Relaxed structures from a DFT study of Au on Al's site in YAl3N4 (Cm)

They can include metastable forms and reference structures, such as a clean host or a free molecule. Learned potentials proposed many of the starting structures, and made any amorphous part.

A periodic cell (Al26AuN36Y9, charge -4), relaxed in HSE06 with forces of up to 0.12 eV/Å left:
72
Lattice="0 -9.8123 0 9.1326 0 5.0285 -8.6343 -4.9061 5.0669" pbc="T T T"
N 0.15 -4.906 1.079
N 0.17 -1.653 1.148
N 0.174 -8.157 1.156
Al 1.935 -4.904 1.769
Al 1.897 -8.118 1.914
Al 1.893 -1.686 1.909
Al -1.462 -4.904 2.101
Al -1.434 -8.175 2.155
Al -1.434 -1.634 2.152
N -1.511 -9.81 2.991
N -1.35 -6.523 3.059
N -1.349 -3.283 3.06
N 4.583 -8.165 3.44
N 4.578 -4.908 3.427
N 4.581 -1.652 3.441
N 1.357 -4.895 3.524
N 1.393 -7.801 3.722
N 1.38 -1.979 3.716
Al 0.314 -6.358 3.862
Al 0.315 -3.433 3.864
Au 0.797 -9.795 3.978
N -4.405 -6.524 4.018
N -4.406 -3.287 4.016
N -4.371 -9.812 4.058
N 6.942 -6.53 4.141
N 6.942 -3.285 4.14
N 6.95 -9.814 4.163
Al -5.275 -11.448 4.533
Al -5.275 -8.178 4.534
Al 6.138 -8.172 4.546
Al 6.121 -4.907 4.545
Al 6.137 -1.643 4.547
Al -5.314 -4.907 4.578
Y -2.34 -9.818 4.995
Y 3.008 -4.913 4.992
Y 3.082 -11.438 5.077
Y 3.091 -8.191 5.081
Y -2.424 -6.514 5.053
Y -2.427 -3.312 5.051
N -2.496 -11.459 6.402
N -5.696 -11.444 6.421
N 3.368 -9.817 6.45
N -5.697 -8.177 6.423
N -2.496 -8.18 6.403
N 3.278 -6.509 6.391
N 3.274 -3.311 6.385
N 5.854 -8.138 6.459
N -5.753 -4.905 6.506
N -2.57 -4.912 6.473
N 5.856 -4.906 6.466
N 5.854 -1.676 6.46
Al 5.007 -6.525 7.138
Al 5.005 -3.287 7.135
Al 5.117 -9.813 7.18
N 0.09 -9.819 7.421
Al -0.944 -4.91 7.431
Al -0.952 -11.452 7.452
Al -4.036 -11.45 7.5
Al -4.037 -8.18 7.501
Al -0.951 -8.182 7.45
N 0.088 -6.559 7.547
Al -4.082 -4.909 7.546
N 0.088 -13.074 7.556
Al 1.982 -13.096 7.715
Al 2.002 -9.817 7.69
Al 1.981 -6.536 7.716
N 2.299 -11.45 8.602
N 2.298 -8.182 8.603
N 2.275 -4.91 8.637
Y 0.478 -11.469 9.819
Y 0.476 -8.153 9.819
Y 0.468 -4.902 9.879

A periodic cell (Al26AuN36Y9, charge +4), relaxed in DD-RSH-CAM with forces of up to 0.70 eV/Å left:
72
Lattice="0 -9.8123 0 9.1326 0 5.0285 -8.6343 -4.9061 5.0669" pbc="T T T"
Y -0.029 -9.844 0.068
N 0.18 -8.142 1.289
N 0.143 -4.873 1.253
N 0.324 -1.682 1.495
Al 2.122 -1.602 1.649
Al 1.949 -8.102 1.967
Al 1.844 -4.884 2.009
Al -1.419 -8.101 2.276
Al -1.351 -4.933 2.354
Al -1.334 -1.762 2.399
N -1.641 -9.856 3.062
N 4.757 -8.168 3.376
N -1.185 -6.551 3.361
N 4.724 -4.929 3.383
N -1.224 -3.34 3.478
N 4.531 -1.642 3.472
Au 0.306 -9.506 3.826
N 1.617 -7.911 3.81
N -4.68 -3.309 3.834
N -4.702 -9.831 3.892
N -4.571 -6.517 3.943
N 1.298 -4.903 3.907
N 7.151 -3.235 3.986
N 7.174 -0.054 3.976
Al 0.447 -6.577 4.326
Al -5.518 -4.916 4.377
Al 6.303 -4.927 4.432
Al -5.482 -11.556 4.536
Al 6.294 -8.217 4.487
Al -5.428 -8.105 4.503
Al 6.188 -1.659 4.52
Al 0.123 -3.743 4.648
Y 2.863 -11.39 4.989
Y -2.729 -9.817 4.978
Y -2.648 -6.532 4.996
Y 3.232 -4.941 4.987
Y -2.843 -3.343 4.975
Y 3.354 -8.214 5.072
N 0.653 -10.196 6.194
N 3.302 -3.215 6.237
N -2.6 -11.485 6.292
N 3.618 -9.969 6.291
N -5.773 -11.411 6.448
N -2.593 -8.177 6.355
N 5.997 -8.129 6.404
N 3.352 -6.536 6.377
N -5.711 -4.851 6.4
N -2.509 -4.917 6.39
N 6.01 -4.919 6.439
N 6.109 -1.769 6.446
N -5.734 -8.186 6.462
N 0.097 -6.572 6.544
N 0.087 -3.366 6.533
N 0.046 -9.564 6.855
Al 5.024 -3.273 6.999
Al 5.362 -9.889 7.055
Al 5.053 -6.517 7.086
Al -0.857 -5.009 7.208
Al -1.21 -12.012 7.271
Al -1.102 -7.835 7.288
Al -4.062 -11.444 7.475
Al -4.047 -8.193 7.52
Al 1.906 -6.575 7.492
Al -3.995 -4.908 7.515
Al 1.996 -3.306 7.539
Al 2.783 -9.852 7.886
N 2.111 -11.479 8.48
N 2.117 -8.208 8.502
N 1.953 -4.944 8.504
N -1.435 -11.515 9.005
Y 0.546 -11.428 9.996
Y 0.527 -8.141 10.04

A periodic cell (Al26AuN36Y9, charge -4), relaxed in DD-RSH-CAM with forces of up to 0.15 eV/Å left:
72
Lattice="0 -9.8123 0 9.1326 0 5.0285 -8.6343 -4.9061 5.0669" pbc="T T T"
N 0.15 -4.906 1.081
N 0.173 -8.162 1.165
N 0.168 -1.649 1.156
Al 1.956 -4.904 1.74
Al 1.894 -8.113 1.918
Al 1.888 -1.692 1.914
Al -1.465 -4.903 2.106
Al -1.432 -8.178 2.169
Al -1.431 -1.629 2.166
N -1.531 -9.81 3.004
N -1.333 -6.524 3.067
N -1.333 -3.281 3.066
N 4.583 -8.16 3.45
N 4.598 -4.908 3.422
N 1.412 -4.895 3.48
N 4.581 -1.655 3.45
N 1.391 -7.774 3.73
N 1.377 -2.008 3.724
Al 0.334 -6.314 3.838
Al 0.333 -3.479 3.845
N -4.398 -9.812 4.046
Au 0.801 -9.796 3.981
N -4.404 -6.521 4.015
N -4.407 -3.292 4.013
N 6.944 -6.533 4.146
N 6.945 -3.282 4.144
N 6.951 -9.815 4.157
Al -5.287 -11.456 4.52
Al -5.287 -8.169 4.521
Al 6.141 -8.174 4.547
Al 6.134 -4.908 4.54
Al 6.14 -1.642 4.548
Al -5.325 -4.908 4.572
Y -2.381 -9.818 4.995
Y 3.021 -4.913 4.99
Y 3.073 -11.441 5.077
Y 3.081 -8.189 5.081
Y -2.417 -6.499 5.056
Y -2.42 -3.325 5.053
N -5.687 -11.45 6.405
N -2.486 -11.466 6.4
N 3.355 -9.817 6.447
N -5.689 -8.172 6.407
N -2.487 -8.172 6.401
N 3.278 -6.508 6.396
N 3.274 -3.312 6.39
N 5.856 -8.138 6.46
N -5.757 -4.905 6.51
N -2.588 -4.911 6.486
N 5.859 -4.906 6.462
N 5.857 -1.676 6.46
Al 5.008 -6.526 7.133
Al 5.005 -3.286 7.131
Al 5.11 -9.813 7.171
Al -0.937 -4.909 7.417
Al -4.029 -11.451 7.497
Al -0.953 -11.452 7.465
N 0.084 -9.819 7.451
Al -4.031 -8.177 7.497
Al -0.952 -8.184 7.462
N 0.084 -6.567 7.545
N 0.085 -13.066 7.564
Al -4.088 -4.909 7.553
Al 1.975 -13.099 7.714
Al 1.998 -9.816 7.699
Al 1.973 -6.532 7.714
N 2.288 -11.453 8.6
N 2.287 -8.177 8.601
N 2.261 -4.909 8.64
Y 0.478 -11.473 9.829
Y 0.475 -8.149 9.829
Y 0.46 -4.902 9.885

A periodic cell (Al26AuN36Y9, charge -4), relaxed in DD-RSH-CAM with forces of up to 0.17 eV/Å left:
72
Lattice="0 -9.8123 0 9.1326 0 5.0285 -8.6343 -4.9061 5.0669" pbc="T T T"
N 0.148 -4.906 1.079
N 0.174 -8.16 1.16
N 0.171 -1.65 1.153
Al 1.937 -4.903 1.77
Al 1.899 -8.12 1.908
Al 1.896 -1.684 1.904
Al -1.467 -4.904 2.098
Al -1.434 -8.178 2.159
Al -1.434 -1.631 2.157
N -1.523 -9.811 2.997
N -1.346 -6.522 3.056
N -1.345 -3.285 3.056
N 4.589 -8.165 3.44
N 4.581 -4.908 3.429
N 4.588 -1.652 3.441
N 1.357 -4.895 3.516
N 1.408 -7.8 3.712
N 1.397 -1.982 3.707
Al 0.324 -6.365 3.837
Al 0.324 -3.427 3.842
Au 0.794 -9.795 3.97
N -4.403 -6.526 4.017
N -4.405 -3.285 4.015
N -4.388 -9.812 4.052
N 6.941 -6.53 4.143
N 6.942 -3.285 4.142
N 6.951 -9.814 4.17
Al -5.284 -11.45 4.53
Al -5.284 -8.174 4.531
Al 6.14 -8.172 4.547
Al 6.123 -4.908 4.542
Al 6.139 -1.643 4.548
Al -5.313 -4.907 4.57
Y -2.368 -9.818 4.994
Y 3.004 -4.913 4.994
Y -2.419 -3.312 5.05
Y 3.082 -11.435 5.073
Y 3.089 -8.194 5.076
Y -2.416 -6.513 5.052
N -2.492 -11.459 6.403
N -5.693 -11.442 6.418
N 3.359 -9.817 6.448
N -5.694 -8.18 6.419
N -2.492 -8.178 6.404
N 3.275 -6.51 6.391
N 3.271 -3.31 6.385
N 5.851 -8.137 6.46
N -5.744 -4.905 6.503
N -2.564 -4.912 6.472
N 5.853 -4.906 6.465
N 5.851 -1.677 6.46
Al 5.001 -6.526 7.136
Al 4.999 -3.286 7.134
Al 5.109 -9.813 7.176
N 0.089 -9.819 7.447
Al -0.944 -4.91 7.443
Al -4.031 -11.45 7.502
Al -0.953 -11.452 7.459
Al -4.032 -8.179 7.503
Al -0.951 -8.182 7.458
Al -4.072 -4.909 7.544
N 0.086 -13.074 7.573
N 0.086 -6.558 7.561
Al 1.979 -13.097 7.716
Al 2.002 -9.816 7.697
Al 1.978 -6.536 7.717
N 2.295 -11.453 8.604
N 2.294 -8.179 8.605
N 2.274 -4.91 8.638
Y 0.477 -11.47 9.825
Y 0.475 -8.152 9.825
Y 0.47 -4.904 9.884

A periodic cell (Al26AuN36Y9, charge +4), relaxed in r2SCAN with forces of up to 0.53 eV/Å left:
72
Lattice="0 -9.8123 0 9.1326 0 5.0285 -8.6343 -4.9061 5.0669" pbc="T T T"
Y -0.034 -0.063 0.091
N 0.19 -8.16 1.31
N 0.144 -4.876 1.263
N 0.343 -1.695 1.547
Al 2.146 -1.613 1.679
Al 1.961 -8.106 1.965
Al 1.853 -4.892 2.01
Al -1.413 -8.097 2.29
Al -1.359 -4.937 2.358
Al -1.334 -1.774 2.416
N -1.602 -9.856 3.072
N 4.743 -8.165 3.379
N -1.182 -6.553 3.371
N 4.739 -4.919 3.373
N -1.231 -3.349 3.487
N 4.493 -1.638 3.477
N 1.592 -7.896 3.807
N -4.672 -3.315 3.836
N -4.705 -9.837 3.879
Au 0.326 -9.535 3.901
N -4.584 -6.523 3.935
N 1.307 -4.898 3.906
N 7.161 -3.227 3.974
N 7.168 -0.064 3.979
Al 0.436 -6.557 4.385
Al -5.523 -4.918 4.376
Al 6.317 -4.918 4.432
Al -5.479 -11.558 4.52
Al 6.297 -8.221 4.476
Al -5.432 -8.115 4.49
Al 6.179 -1.663 4.512
Al 0.14 -3.723 4.644
Y 2.782 -11.405 4.99
Y -2.725 -9.802 4.986
Y -2.659 -6.513 4.999
Y 3.251 -4.938 4.982
Y -2.84 -3.324 5.005
Y 3.34 -8.226 5.077
N 0.646 -10.158 6.038
N 3.296 -3.218 6.246
N -2.565 -11.458 6.311
N 3.607 -9.99 6.285
N -5.759 -11.412 6.442
N -5.725 -8.204 6.445
N -2.593 -8.158 6.362
N 6 -8.145 6.409
N 3.353 -6.543 6.376
N -2.513 -4.912 6.411
N 6.013 -4.919 6.44
N -5.709 -4.849 6.397
N 6.115 -1.77 6.448
N 0.106 -6.561 6.504
N 0.106 -3.354 6.537
N 0.024 -9.531 6.784
Al 5.02 -3.276 7
Al 5.337 -9.899 7.051
Al 5.058 -6.527 7.082
Al -0.86 -4.999 7.215
Al -1.133 -11.925 7.266
Al -1.052 -7.893 7.257
Al -4.046 -11.439 7.481
Al -4.049 -8.183 7.521
Al 1.895 -6.575 7.481
Al -4.012 -4.907 7.519
Al 1.955 -3.312 7.522
Al 2.74 -9.865 7.871
N 2.095 -11.491 8.479
N 2.101 -8.216 8.482
N 1.935 -4.948 8.502
N -1.436 -11.51 9.018
Y 0.546 -11.44 10.009
Y 0.531 -8.132 10.05

A periodic cell (Al26AuN36Y9, charge -1, net moment 1 μB), relaxed in DD-RSH-CAM with forces of up to 0.11 eV/Å left:
72
Lattice="0 -9.8123 0 9.1326 0 5.0285 -8.6343 -4.9061 5.0669" pbc="T T T"
Y -0.027 -9.834 0.031
Y -0.035 -3.234 0.025
N 0.182 -8.137 1.273
N 0.183 -4.887 1.339
N 0.419 -1.636 1.303
Al 1.91 -8.144 1.993
Al 2.125 -1.699 2.026
Al 1.897 -4.915 2.07
Al -1.296 -8.139 2.388
Al -1.291 -4.874 2.461
Al -0.335 -1.633 2.935
N -1.177 -9.802 3.285
N 4.627 -1.643 3.325
N 4.732 -8.184 3.423
N -1.213 -6.529 3.424
N 4.743 -4.934 3.425
N -1.058 -3.29 3.516
N 1.433 -7.93 3.789
N 1.363 -1.911 3.811
N -4.575 -9.822 3.94
N -4.596 -3.274 3.925
N 7.173 -6.578 4.005
N -4.587 -6.541 3.986
N 1.35 -4.967 3.963
N 7.14 -3.229 4.002
N 7.178 -0.023 3.955
Al 0.415 -6.518 4.43
Al -5.462 -11.454 4.477
Al -5.472 -8.196 4.492
Al 6.312 -8.199 4.482
Al -5.493 -4.901 4.474
Al 6.319 -4.905 4.482
Al 6.199 -1.625 4.454
Al 0.518 -3.411 4.588
Y -2.609 -9.834 4.976
Au 0.441 -9.394 4.965
Y 3.23 -8.156 5.029
Y 3.253 -4.951 5.033
Y -2.659 -3.269 4.991
Y 3.212 -11.43 5.068
Y -2.667 -6.559 5.075
N 5.604 -1.619 6.25
N -2.542 -11.456 6.355
N 3.24 -9.752 6.4
N -2.531 -8.229 6.373
N 3.369 -6.553 6.42
N -2.528 -4.887 6.365
N 3.255 -3.323 6.354
N -5.755 -11.437 6.481
N -5.692 -8.254 6.478
N 6.018 -8.181 6.5
N -5.723 -4.873 6.485
N 6.029 -4.883 6.515
N 0.11 -6.546 6.567
N 0.116 -3.292 6.592
N 0.039 -9.847 7.035
Al 4.996 -9.839 7.072
Al 5.077 -6.538 7.149
Al 4.991 -3.227 7.058
Al -0.905 -11.486 7.229
Al -0.9 -8.177 7.242
Al -0.861 -4.919 7.175
Al -4.006 -11.46 7.486
Al -4 -8.227 7.484
Al 1.902 -6.555 7.545
Al -4.009 -4.886 7.474
Al 1.878 -3.299 7.544
Al 1.886 -9.808 7.62
N 2.069 -11.483 8.53
N 1.999 -4.922 8.542
N 2.027 -8.164 8.582
Y 0.516 -11.409 10.051

A periodic cell (Al26AuN36Y9, charge -1, atomic moments summing to 0.8 μB), relaxed in r2SCAN:
72
Lattice="0 -9.8123 0 9.1326 0 5.0285 -8.6343 -4.9061 5.0669" pbc="T T T"
Y -0.039 -9.832 0.033
Y -0.037 -3.237 0.023
N 0.185 -8.133 1.278
N 0.183 -4.887 1.349
N 0.421 -1.638 1.302
Al 1.914 -8.147 1.988
Al 2.124 -1.698 2.03
Al 1.899 -4.916 2.073
Al -1.304 -8.137 2.387
Al -1.302 -4.874 2.46
Al -0.358 -1.626 2.928
N -1.176 -9.795 3.274
N 4.626 -1.644 3.329
N 4.728 -8.182 3.423
N -1.215 -6.528 3.423
N 4.745 -4.935 3.421
N -1.064 -3.289 3.507
N 1.42 -7.939 3.783
N 1.353 -1.906 3.81
N -4.574 -9.821 3.943
N -4.602 -3.278 3.924
N 7.167 -0.022 3.949
N 7.17 -6.578 4.001
N -4.597 -6.541 3.983
N 1.343 -4.97 3.964
N 7.137 -3.231 3.991
Al 0.408 -6.524 4.445
Al -5.456 -11.453 4.481
Al -5.469 -8.198 4.498
Al 6.308 -8.197 4.487
Al -5.496 -4.902 4.479
Al 6.321 -4.907 4.483
Al 6.206 -1.627 4.457
Al 0.512 -3.408 4.59
Y -2.598 -9.834 4.97
Au 0.416 -9.419 4.954
Y 3.217 -8.16 5.031
Y 3.254 -4.948 5.032
Y -2.663 -3.271 4.99
Y 3.198 -11.425 5.066
Y -2.675 -6.558 5.072
N 5.646 -1.62 6.268
N -2.54 -11.457 6.362
N 3.269 -9.755 6.415
N -2.53 -8.229 6.379
N 3.368 -6.551 6.427
N -2.528 -4.888 6.374
N 3.267 -3.315 6.361
N -5.753 -11.437 6.48
N -5.693 -8.256 6.479
N 6.023 -8.175 6.497
N -5.725 -4.875 6.485
N 6.033 -4.884 6.512
N 0.113 -6.544 6.56
N 0.119 -3.291 6.586
N 0.051 -9.85 7.027
Al 5.025 -9.835 7.079
Al 5.08 -6.538 7.147
Al 5.006 -3.229 7.061
Al -0.899 -11.492 7.224
Al -0.89 -8.174 7.232
Al -0.857 -4.919 7.174
Al -4.013 -11.458 7.486
Al -4.005 -8.228 7.487
Al 1.894 -6.552 7.546
Al -4.015 -4.884 7.479
Al 1.877 -3.296 7.545
Al 1.897 -9.806 7.619
N 2.078 -11.48 8.523
N 1.995 -4.92 8.539
N 2.029 -8.162 8.576
Y 0.518 -11.404 10.047
